DFT results

theta-Al₂O₃ in C2/m, No. 12, missing aluminum atom, charge 0, spin 3/2, on the Al site with 4 O at a mean 1.77 Å, about C2 symmetry, nucleus: O with 2 Al at 1.90 Å, with the most spin, mean of 2 alike
functional: hybrid DFT (HSE06)
remark: the ground state is unsure
p-orbital spin population in the atom's PAW sphere: 0.714 electrons

m-O₂Zr, titanium dopant on a zirconium site, charge +1, spin 1/2, about C1 symmetry, nucleus: O with 1 Ti at 2.07 Å and 2 Zr at 2.26 to 2.30 Å, with the most spin
functional: hybrid DFT (HSE06)
remark: a lower, rearranged state exists
p-orbital spin population in the atom's PAW sphere: 0.676 electrons

wurtzite AlN in P63mc, C on N's site, charge +1, spin 1, about C1 symmetry, nucleus: N with 4 Al at 1.87 to 1.91 Å, 3.09 Å from the atom with the most spin, mean of 3 alike
functional: hybrid DFT (HSE06)
p-orbital spin population in the atom's PAW sphere: 0.048 electrons

monoclinic HfO₂, phosphorus dopant on an oxygen site, charge +2, spin 1/2, on the O site with 3 Hf at a mean 2.08 Å, about C1 symmetry, nucleus: O with 3 Hf at 2.03 to 2.14 Å, 2.66 Å from the atom with the most spin
functional: hybrid DFT (HSE06)
remark: this charge is never the stable one
p-orbital spin population in the atom's PAW sphere: 0.028 electrons

rutile O₂Ti, missing titanium atom, charge -3, spin 1/2, about C1 symmetry, nucleus: O with 2 Ti at 1.75 to 1.85 Å, 2.8 Å from the atom with the most spin
functional: hybrid DFT (HSE06)
remark: this charge is never the stable one
p-orbital spin population in the atom's PAW sphere: 0.020 electrons

h-BN in P63/mmc, vacancy of N next to interstitial H, at the measured lattice, charge +1, spin 1/2, about Cs symmetry, nucleus: N with 3 B at 1.42 to 1.45 Å, 3.04 Å from the atom with the most spin, mean of 2 alike
functional: hybrid DFT (HSE06)
remark: this charge is never the stable one
p-orbital spin population in the atom's PAW sphere: 0.010 electrons

β-N₄Si₃, oxygen–oxygen defect pair (Oᵢ–Oᵢ), charge -1, spin 1/2, about C1 symmetry, nucleus: O with 2 Si at 1.64 to 1.69 Å, part of the defect, 2.24 Å from the atom with the most spin
functional: hybrid DFT (HSE06)
p-orbital spin population in the atom's PAW sphere: 0.071 electrons

beta-Ga₂O₃ in C2/m, No. 12, nitrogen–vacancy defect pair (N_O–v_O), charge +2, spin 1/2, on the O site with 4 Ga at a mean 2.01 Å and the O site with 3 Ga at a mean 1.87 Å, about C1 symmetry, nucleus: O with 3 Ga at 1.82 to 1.99 Å, 2.57 Å from the atom with the most spin
functional: hybrid DFT (HSE06)
p-orbital spin population in the atom's PAW sphere: 0.050 electrons

Si2N2O in Cmc21, N on O's site, charge +1, spin 1, about Cs symmetry, nucleus: N with 3 Si at 1.69 to 1.74 Å, 2.73 Å from the atom with the most spin, mean of 2 alike
functional: hybrid DFT (HSE06)
remark: HSE06, which gave the structure, may spread the hole too far
p-orbital spin population in the atom's PAW sphere: 0.061 electrons

rutile GeO₂, germanium–oxygen divacancy (v_Ge–v_O), charge -1, spin 1/2, about Cs symmetry, nucleus: O with 3 Ge at 1.87 to 1.92 Å, 2.65 Å from the atom with the most spin, mean of 2 alike
functional: hybrid DFT (HSE06)
p-orbital spin population in the atom's PAW sphere: 0.016 electrons

monoclinic ordered Hf₀.₅Zr₀.₅O₂ in Pc, No. 7, aluminum dopant on a zirconium site, polar orthorhombic phase, Hf and Zr in alternate (001) planes, charge 0, spin 1/2, about C1 symmetry, nucleus: O with 2 Zr at 2.00 to 2.26 Å and 1 Hf at 2.13 Å, 2.68 Å from the atom with the most spin
functional: hybrid DFT (HSE06)
remark: a lower, rearranged state exists
p-orbital spin population in the atom's PAW sphere: 0.046 electrons

alpha-quartz O₂Si in P3₂21, No. 154, iridium dopant on a silicon site, charge +2, spin 1/2, about C2 symmetry, nucleus: O with 1 Si at 1.74 Å and 1 Ir at 1.77 Å, 1.77 Å from the atom with the most spin, mean of 2 alike
functional: hybrid DFT (HSE06)
p-orbital spin population in the atom's PAW sphere: 0.097 electrons

hafnon (HfO₄Si), nitrogen–vacancy defect pair (N_O–v_O), charge +2, spin 1/2, about Cs symmetry, nucleus: O with 1 Si at 1.63 Å and 2 Hf at 2.09 to 2.35 Å, 2.91 Å from the atom with the most spin, mean of 2 alike
functional: hybrid DFT (HSE06)
p-orbital spin population in the atom's PAW sphere: 0.011 electrons

wurtzite ZnO in P63mc, Co on Zn's site, charge 0, spin 3/2, about C3v symmetry, nucleus: O with 3 Zn at 1.97 Å and 1 Co at 1.99 Å, 1.99 Å from the atom with the most spin, mean of 4 alike
functional: hybrid DFT (HSE06)
p-orbital spin population in the atom's PAW sphere: 0.041 electrons

monoclinic GaInO₄Zn in P2/m, No. 10, tin–vacancy defect pair (Sn_Ga–v_Ga), Ga and Zn ordered in rows, charge -1, spin 1/2, about C1 symmetry, nucleus: O with 3 In at 2.09 to 2.11 Å, 3.17 Å from the atom with the most spin
functional: hybrid DFT (HSE06)
remark: this charge is never the stable one
p-orbital spin population in the atom's PAW sphere: 0.023 electrons

c-In₂O₃, sodium dopant on an indium site, charge -1, spin 1/2, on the In site with 6 O at a mean 2.18 Å, about C1 symmetry, nucleus: O with 4 In at 2.17 to 2.24 Å, 2.68 Å from the atom with the most spin
functional: hybrid DFT (HSE06)
remark: this charge is never the stable one
p-orbital spin population in the atom's PAW sphere: 0.060 electrons

rutile O₂Sn in P4₂/mnm, No. 136, missing tin atom, charge -2, spin 1, about Ci symmetry, nucleus: O with 3 Sn at 2.07 to 2.08 Å, 2.63 Å from the atom with the most spin, mean of 2 alike
functional: hybrid DFT (HSE06)
remark: this charge is never the stable one
p-orbital spin population in the atom's PAW sphere: 0.052 electrons